First-principles data

optB88-vdW run on PtRhSr6 [P-31c, No. 163], point defect Ag_{Pt}, sublattice concentration 1/4 finished: substitutional energy = 1.59 eV
hybrid DFT (HSE06) run on Pd4BaB [Pnma, No. 62], point defect Au_{Pd} (11-fold site), sublattice concentration 1/16 finished: substitutional energy = 0.33 eV
rev-vdW-DF2 run on La4Te7 [Cmm2, No. 35], point defect I_{Te} (5-fold site), sublattice concentration 1/21 (remark: doubtful: it includes the strain energy of another functional's geometry) finished: substitutional energy = -0.19 eV
PET-OMat-S (machine-learned potential) run on Au2Ag [Fddd], In substituting for Ag, 1 in 8 finished: substitutional energy = -0.36 eV
PET-OMAD-S+D3(BJ) (machine-learned potential) run on Cd2GeAs4 [Pnma], Au substituting for Cd, 1 in 8 finished: substitutional energy = 0.44 eV
r2SCAN+SOC run on Ir3Y5 [P63/mcm, No. 193], point defect Lu_{Y} (14-fold site), sublattice concentration 1/20 (remark: doubtful: it includes the strain energy of another functional's geometry) finished: substitutional energy = -0.25 eV
BEEF-vdW run on MnAl [Pm-3m], Mg substituting for Al, 1 in 16 (remark: doubtful: it includes the strain energy of another functional's geometry) finished: substitutional energy = 0.97 eV
hybrid DFT (HSE06) run on Si8CGe7 [Pmm2, No. 25], point defect Ga_{Si} (site 4 of 6), sublattice concentration 1/16 finished: substitutional energy = 0.77 eV
r2SCAN+D3(BJ)-ATM run on TiV5 [C2/m], Sc substituting for Ti, 1 in 4 finished: substitutional energy = 0.89 eV
DFT (r2SCAN) run on ZnLaC [C2/m, No. 12], point defect Ga_{Zn}, sublattice concentration 1/8 finished: substitutional energy = -0.74 eV
DFT (PBEsol) run on ZnBa2O3 [C2/c, No. 15], point defect S_{O} (site 3 of 4), sublattice concentration 1/12 finished: substitutional energy = 1.88 eV
r2SCAN+SOC run on Ta4Zr3C7 [C2/m, No. 12], point defect Sc_{Zr} (site 1 of 2), sublattice concentration 1/9 (remark: doubtful: it includes the strain energy of another functional's geometry) finished: substitutional energy = -0.08 eV
DFT (r2SCAN) run on RuFeRhGa [F-43m], Ag substituting for Ru, 1 in 8 (remark: doubtful: it includes the strain energy of another functional's geometry) finished: substitutional energy = 0.73 eV
r2SCAN+rVV10 run on Ga7N3P4 [Cm, No. 8], point defect Si_{Ga} (site 4 of 7), sublattice concentration 1/21 (remark: doubtful: it includes the strain energy of another functional's geometry) finished: substitutional energy = -0.07 eV
DFT (PBEsol) run on InSb-I, point defect Bi_{Sb}, sublattice concentration 1/16 finished: substitutional energy = 0.28 eV
PBEsol+D3 run on Al2GaIn3As6 [Pm, No. 6], point defect Zn_{Al} (site 2 of 2), sublattice concentration 1/4 (remark: doubtful: it includes the strain energy of another functional's geometry) finished: substitutional energy = 0.93 eV
PET-OMat-S (machine-learned potential) run on Hg3SeTe2 [P3m1], Sb substituting for Te (site 3 of 4), 1 in 16 finished: substitutional energy = 0.80 eV
hybrid DFT (HSE06) run on SnSbTe3 [P21/m, No. 11], point defect Si_{Sb}, sublattice concentration 1/8 (remark: doubtful: it includes the strain energy of another functional's geometry) finished: substitutional energy = 0.67 eV
DFT (r2SCAN) run on Cr3Si-type V3Ge, point defect As_{V}, sublattice concentration 1/24 finished: substitutional energy = 0.39 eV
MS-B86bl run on Ga9Ni2Sr [P6/mmm, No. 191], point defect Pb_{Ga} (2-fold site), sublattice concentration 1/18 (remark: doubtful: it includes the strain energy of another functional's geometry) finished: substitutional energy = 1.61 eV
optB88-vdW run on GaIr3Sc2 [P-3m1, No. 164], point defect Sn_{Ga}, sublattice concentration 1/6 (remark: doubtful: it includes the strain energy of another functional's geometry) finished: substitutional energy = 1.38 eV
PET-OMat-S (machine-learned potential) run on Hf4SbAs2P [P-6m2, No. 187], point defect In_{Sb}, sublattice concentration 1/4 finished: substitutional energy = 1.10 eV
DFT (PBEsol) run on Cs2AgBiCl6 double perovskite [Fm-3m], Pb substituting for Ag, 1 in 4 (remark: doubtful) finished: substitutional energy = 0.40 eV
r2SCAN+D3(BJ)-ATM run on brownmillerite Al2Ca2O5, point defect Se_{O} (site 3 of 3), sublattice concentration 1/20 finished: substitutional energy = 4.77 eV